Simulation summary

* ZrTiGeS6 (No. 156): rVV10 C44 10.55 GPa, VRH Poisson's ratio 0.252
* NbSb (No. 198): r2SCAN meta-GGA ρ 8.868 g/cc, average nearest-neighbor distance ⟨dNN⟩ 2.771 angstrom, cell parameter a 5.438 angstrom, mean bond length between the Sb site and its 13 nearest neighbours 3.123 angstrom
* Te4Sb3AsCl4 (No. 8): DSH calculated electronic band gap 1.15 eV
* InGa2Al2N5 (No. 8): HSE06 hybrid DFT calculated electronic band gap 2.82 eV
* NbCo2Cu (No. 225), on the lattice of NbCo2Al: GGA-PBEsol (remark: without LO-TO splitting) highest optical phonon frequency at Γ 220 cm⁻¹
* PdRh2 (No. 164): vdW-DF2 atomic volume 15.9 Å³ per atom
* CaCu2SiS4 (No. 121), -0.8% uniaxial strain along [100]: GGA-PBEsol calculated direct band gap 1.901 eV
* Hf2IrCu (No. 225): PET-OMat-S (machine-learned potential) atomic volume 17.3 Å³ per atom